Simulation summary

Task: estimate the DFT (r2SCAN) result for Ge_Zn-doped Zn₂SnO₄ (P₄₁₂₂) at 3.12% Zn-site occupancy, 7.7×10²⁰ cm⁻³ (periodic array of neutral dopants, site beside 6 O, at the undoped r2SCAN lattice, site symmetry 2, no spin-orbit coupling) (remark: the same calculation in HSE06 missed its lab check; another form is close in energy, and other methods may prefer it; the Fermi level is uncertain).
Answer: Fermi level relative to the valence band maximum 3.254 eV and doping-induced increase in optical bandgap 1.242 eV

Q: What does TASK on r²SCAN geometries give for Pmc2₁ MgZnO₂ with an Ce-for-Mg substitution level of 3.12% (6.6×10²⁰ cm⁻³) (ordered alloy, periodic array of neutral dopants, at the undoped r2SCAN lattice, no spin-orbit coupling) (remark: the same calculation in HSE06 missed its lab check)?
A: The Fermi level relative to the valence band maximum is 4.383 eV, the doping-induced increase in optical bandgap is 0.609 eV, the electron Drude effective mass is 0.499 m₀ and the bare plasma frequency ωp is 1.35 eV.

Task: estimate the TASK on r²SCAN geometries result for Zn2SnO4 (P4122) with Ce on 12.5% of the Zn sites (3.1×10²¹ cm⁻³) (periodic array of neutral dopants, site beside 4 O, at the undoped r2SCAN lattice, no spin-orbit coupling) (remark: the same calculation in HSE06 missed its lab check).
Answer: Fermi level relative to the valence band maximum 4.680 eV, doping-induced increase in optical bandgap 1.786 eV, electron Drude effective mass 0.641 m₀ and bare plasma frequency ωp 2.58 eV

Q: What does LAK on r²SCAN geometries give for In-site-doped In₂O₃ (Ia-3) with [Zr]/([Zr] + [In]) = 1.56% (4.8×10²⁰ cm⁻³) (periodic array of neutral dopants, site beside 6 O, at the undoped r2SCAN lattice, site symmetry 2, no spin-orbit coupling) (remark: the same calculation in HSE06 missed its lab check; another form is close in energy, and other methods may prefer it)?
A: The Fermi level relative to the valence band maximum is 2.761 eV, the doping-induced increase in optical bandgap is 0.852 eV, the electron Drude effective mass is 0.340 m₀ and the bare plasma frequency ωp is 1.39 eV.

Task: estimate the TASK on r²SCAN geometries result for BAs (space group F-43m) doped with 5.7×10²⁰ cm⁻³ Ge occupying 1.56% of the B sublattice (periodic array of neutral dopants, at the undoped r2SCAN lattice, no spin-orbit coupling) (remark: the same calculation in HSE06 missed its lab check).
Answer: Fermi level relative to the valence band maximum 1.690 eV

Task: estimate the HSE06 on r²SCAN geometries result for InSb (F-43m) with Si on 3.12% of the In sites (4.5×10²⁰ cm⁻³) (periodic array of neutral dopants, at the undoped r2SCAN+rVV10 lattice, no spin-orbit coupling) (remark: this method missed its lab check; the Fermi level is uncertain; the sampled k-points may miss some valleys).
Answer: Fermi level relative to the valence band maximum 1.234 eV and doping-induced increase in optical bandgap 0.984 eV

Task: estimate the LAK on r²SCAN geometries result for MgZnO2 (Pmc21) with Sb on 6.25% of the Zn sites (1.3×10²¹ cm⁻³) (ordered alloy, periodic array of neutral dopants, at the undoped r2SCAN lattice, site symmetry m, no spin-orbit coupling) (remark: the same calculation in HSE06 missed its lab check; another form is close in energy, and other methods may prefer it; the Fermi level is uncertain).
Answer: Fermi level relative to the valence band maximum 3.897 eV and doping-induced increase in optical bandgap 1.054 eV

Task: estimate the DFT (r2SCAN) result for bulk ZnSe (F-43m) in which I substitutes for 6.25% of the Se (N_I = 1.4×10²¹ cm⁻³) (periodic array of neutral dopants, at the undoped r2SCAN lattice, no spin-orbit coupling) (remark: the same calculation in HSE06 missed its lab check; the sampled k-points may miss some valleys).
Answer: Fermi level relative to the valence band maximum 3.209 eV, doping-induced increase in optical bandgap 1.485 eV, electron Drude effective mass 0.407 m₀ and bare plasma frequency ωp 2.16 eV